| formula | symmetry | theory | remark | result |
|---|---|---|---|---|
| Al2GaFeLa | #123 | r2SCAN | - | site-averaged Fe spin moment (incl. induced contributions) 0.98 μB |
| Cu2FeSnS4 | I-42m | r2SCAN | - | site-averaged Fe spin moment (incl. induced contributions) 4 μB |
| AgPd6Rh | #12 | r2SCAN | - | site-averaged Rh spin moment (incl. induced contributions) 1.41 μB |
| TiFe2Sr3O9 | #164 | r2SCAN | - | site-averaged Fe spin moment (incl. induced contributions) 3.98 μB |
| orthorhombic perovskite VScO3 | - | r2SCAN+U | - | site-averaged V spin moment (incl. induced contributions) 2 μB |
| rock-salt EuTe | Fm-3m | r2SCAN+U | - | site-averaged Eu spin moment (incl. induced contributions) 6.98 μB |
| InV6Sb | #200 | r2SCAN | With all its spins parallel, the crystal lies 49 meV per spin above this order in r2SCAN, which is far less than in the model. So its spins don't follow the model, and none of these values can be relied on | site-averaged V spin moment (incl. induced contributions) 1.68 μB |
| FeInCrF6 | C2 | r2SCAN+U | - | site-averaged Fe spin moment (incl. induced contributions) 4 μB; site-averaged Cr spin moment (incl. induced contributions) 3 μB |
| CuSO4·3H2O | Cc | r2SCAN+U | - | site-averaged Cu spin moment (incl. induced contributions) 1 μB |
| SrFe2F6 | C2/m | r2SCAN+U | - | site-averaged Fe spin moment (incl. induced contributions) 4 μB |
| PdCuCs2Cl6 | #139 | r2SCAN | - | site-averaged Pd spin moment (incl. induced contributions) 0.45 μB |
| NbRb2Br5Cl | #107 | r2SCAN+rVV10 | - | site-averaged Nb spin moment (incl. induced contributions) 1 μB |
| BiAlIrO6 | P-31c | r2SCAN | - | site-averaged Ir spin moment (incl. induced contributions) 2.59 μB |
| FeAgCs2Br6 | #225 | r2SCAN+U+rVV10 | - | site-averaged Fe spin moment (incl. induced contributions) 5 μB |
| FeSiP3O11 | #167 | r2SCAN+U | - | site-averaged Fe spin moment (incl. induced contributions) 5 μB |
| CrO5P | #62 | r2SCAN+U | - | site-averaged Cr spin moment (incl. induced contributions) 1 μB |
| Ni6IrPt | P4/mmm | r2SCAN | - | site-averaged Ir spin moment (incl. induced contributions) 0.80 μB; site-averaged Pt spin moment (incl. induced contributions) 0.27 μB |
| WK2Cl4F2 | #12 | r2SCAN+U+rVV10 | - | site-averaged W spin moment (incl. induced contributions) 2 μB |
| Li2CoSnS4 | Pc | r2SCAN | - | site-averaged Co spin moment (incl. induced contributions) 3 μB |
| RuSr2TlO6 | #12 | r2SCAN | - | site-averaged Ru spin moment (incl. induced contributions) 3 μB |
| gadolinium nickelate (GdNiO3) | #167 | r2SCAN | - | site-averaged Gd spin moment (incl. induced contributions) 7.99 μB |
| Rh2MnNa2Se6 | #12 | r2SCAN | - | site-averaged Mn spin moment (incl. induced contributions) 3 μB |
| Cs2NiBr5 | I4mm | r2SCAN+U+rVV10 | - | site-averaged Ni spin moment (incl. induced contributions) 1 μB |
| YTiCo4 | F-43m | r2SCAN | - | site-averaged Co spin moment (incl. induced contributions) 0.90 μB |